DFT results

orthorhombic CoGeMn in Pnma
functional: r²SCAN
magnitude of the spin polarization at the Fermi level: 84 %